First-principles data

Q: What does r2SCAN+D3(BJ) give for AlGa3Sn4Te4 (space group Pm, no. 6)?
A: The near-Fermi-level density of states (DOS, window half-width ≈ 0.4 eV) is 0.087 states/eV per atom, the shear modulus (VRH average) is 15.05 GPa, the Young's modulus E in the Hill approximation is 38.01 GPa, the maximum zone-centre vibrational frequency of the computational cell is 334.6 cm^-1, the enthalpy of mixing ΔH_mix from the R-3m end members GaSnTe and AlSnTe is -1.266 meV/atom and the Voigt-Reuss-Hill Poisson ratio ν_VRH is 0.263.

Q: What does PBEsol give for SrCu3O4 (space group P4/mmm)?
A: The near-Fermi-level density of states (DOS, window half-width ≈ 0.4 eV) is 0.319 states/eV per atom, the spin polarisation of the electronic states near the Fermi level is 17.51 % and the highest spin moment of any atom is 0.405 μB.

Task: estimate the HSE06 result for an Au-for-Ir substitution in Zr5Ir3 (space group P6_3/mcm, no. 193) (dopant: Au, 8.33%).
Answer: near-Fermi-level density of states (DOS, window half-width ≈ 0.4 eV) 0.703 states/eV per atom

Task: estimate the PBEsol result for a Pb-for-Bi substitution (site 2 of 4) in La4Ni3Bi8 (space group P-4m2, no. 115) (1-in-16 replacement).
Answer: near-Fermi-level density of states (DOS, window half-width ≈ 0.4 eV) 0.701 states/eV per atom

Q: What does TASK give for an In-for-Al substitution in FeGa4Al (space group I4/mcm, no. 140) (1-in-4 replacement)?
A: The near-Fermi-level density of states (DOS, window half-width ≈ 0.4 eV) is 0.369 states/eV per atom.

Task: estimate the r2SCAN result for a Sc-for-Zr substitution in Al4Zr2C5 (space group C2/m, no. 12) (1-in-6 replacement).
Answer: near-Fermi-level density of states (DOS, window half-width ≈ 0.4 eV) 0.159 states/eV per atom

Q: What does LDA give for a Rh-for-Si substitution in linzhiite (FeSi2) (1-in-16 replacement)?
A: The near-Fermi-level density of states (DOS, window half-width ≈ 0.4 eV) is 0.435 states/eV per atom.

Q: What does rev-vdW-DF2 give for Ta5CN4 (space group P-6m2)?
A: The near-Fermi-level density of states (DOS, window half-width ≈ 0.4 eV) is 0.316 states/eV per atom.

Q: What does r2SCAN give for Cd substituting for Zn (next to 2 Au, 6 Mg and 2 Zn) in Mg3Au2Zn4 (space group C2/m) (1 in 16)?
A: The near-Fermi-level density of states (DOS, window half-width ≈ 0.4 eV) is 0.245 states/eV per atom.

Task: estimate the vdW-DF3-opt2 result for Ga substituting for Au in purple plague (AuAl2) (space group Fm-3m) (12.5% Ga).
Answer: near-Fermi-level density of states (DOS, window half-width ≈ 0.4 eV) 0.262 states/eV per atom

Task: estimate the optPBE-vdW result for LiMgRh8Zn2Ga4 (space group I4/mmm, no. 139).
Answer: near-Fermi-level density of states (DOS, window half-width ≈ 0.4 eV) 0.405 states/eV per atom

Task: estimate the LDA result for 1T'-TaTe2 (space group C2/m).
Answer: near-Fermi-level density of states (DOS, window half-width ≈ 0.4 eV) 0.402 states/eV per atom